DFT results

DFT-r2SCAN predicts that interstitial H at the Σ5 (210)[001] symmetric tilt grain boundary in diamond-cubic Si (q = 0, 1 solute atom per 0.99 nm²) (remark: not checked against measurements) has a segregation energy from an interstitial site in bulk Si (negative if bound) (most stable site) of -0.41 eV.